Calculated properties

Compound	Case	Theory	Remark	Result
a-Si₃N₄ with an areal density of 4.3 per nm² for NH₂ and 4.3 per nm² for NH	reaction N-H* + SiHCl3 → N-SiCl3* + H2, 1.16 nm² cell	ωB97M-V//r²SCAN+rVV10	not checked against measurements; its edge-sharing tetrahedra may be unusually reactive; one patch of a glass that a learned potential made; other bonds change too; the slab has a lower form	energy of the adsorbed products relative to the separated reactants -1.20 eV; ΔE, separated reactants → separated products -1.09 eV; reaction energy for desorption of the gaseous product 0.11 eV
hydrogenated amorphous silicon carbonitride (SiCN:H) with 39% H (modelled as Si36N22C28H54)	reaction Si-C + CH3OH → Si-OCH3 + H-C of one molecule with one Si-C bond, at one 1.87 Å bond picked as typical, with the attacked Si bonded to 1 N and 3 C, and the leaving C to 2 H and 2 Si at angles of 105°, 113° and 117° to the bond	PBE0-D3(BJ) on r²SCAN+rVV10 geometries	the same calculation in r2SCAN+rVV10 missed its lab check on reaction energies; the glass is a bond-switching model	energy of reaction from the separated gas molecule and glass, negative when energetically favored 0.15 eV
loss of one H atom from adsorbed 2,4-pentanedionate to give CH₃C(O)CHC(CH₂)O(a) and H(a) on Ru(101̄5)	acac: acetylacetonate	rev-vdW-DF2	not checked against measurements	reaction energy for separately adsorbed reactants and products -0.31 eV
Si(111) capped by a monolayer of H, one on each topmost Si	etch step (*Si)3SiH + F2(g) → (*Si)2SiHF + *SiF (F2 breaking the Si-Si back bond), 1.15 nm² cell	HSE06-D3(BJ)//r²SCAN+rVV10	not checked against measurements	ΔE from the separated reactants to the product -6.26 eV
Cu₂O(100) with a bridging OH density of 5.6 nm⁻², as a model of the native oxide on Cu	reaction Hf(NMe2)4 → Hf(NMe2)3* + NMe2* (Hf(NMe2)4 = tetrakis(dimethylamido)hafnium) at a full inhibitor layer of bis(dimethylamino)dimethylsilane (bound by SiMe2(NMe2)2 + H* → SiC4H12N* + C2H7N; 1.4 per nm²), less one molecule per cell,, 1.43 nm² cell	optB88-vdW//r²SCAN+rVV10	not checked against measurements; in the adsorbed product the ligand only bridges to the surface	energy of the adsorbed products relative to the separated reactants -1.50 eV
C₂H₄* dissociation to CH₂CH* and H* on the Al/Ni-terminated NiAl(110) surface at a preadsorbed Al(CH₃) coverage of 6.4 nm⁻²	0.94 nm² cell	rev-vdW-DF2	not checked against measurements; the layer rearranges into a higher form than its reference, and a lower one may exist	reaction energy for separately adsorbed reactants and products 0.71 eV
Si₃₀B₈O₇₂ model of borosilicate glass with four B for every 15 Si	reaction Si-O + H2O → Si-OH + H-O of one molecule with one Si-O bond, at one 1.62 Å bond picked for a low transition state, with the attacked Si bonded to 4 O, and the leaving O to 2 Si at an angle of 149° to the bond	r²SCAN on r²SCAN+rVV10 geometries	the same calculation in r2SCAN+rVV10 missed its lab check on reaction energies; the glass is a bond-switching model	energy of reaction from the separated gas molecule and glass, negative when energetically favored -0.23 eV
scission of chemisorbed Ti(CH₃NCH₂) into adsorbed Ti and adsorbed CH₃NCH₂ on Al-terminated Al₃Ti(110)	-	RPBE//rev-vdW-DF2	this method puts whole depositions too far uphill	reaction energy for separately adsorbed reactants and products 1.35 eV